First-principles data

[DFT-PBEsol] tetragonal lead titanium tin oxide (Pb2TiSnO6) [I4mm, #107]: hole mass (harmonic mean over directions) = 0.699 m_e
[r2SCAN+rVV10] monoclinic tantalum vanadium molybdenum oxide (TaVMoO8) [Cm, #8], +2% uniaxial strain along [001]: hole mass (harmonic mean over directions) = 2.378 m_e
[DFT (r2SCAN)] tetragonal potassium lanthanum zirconium oxide (KLaZr2O6) [I-42m, #121], -3.6% biaxial strain in the (001) plane, other dimensions held: hole mass (harmonic mean over directions) = 1.250 m_e, energy relative to the unstrained cell = 46.42 meV/atom, mean in-plane stress, positive in tension = -15.75 GPa
[DFT (LDA)] Al2PAs [Cm]: hole mass (harmonic mean over directions) = 0.278 m_e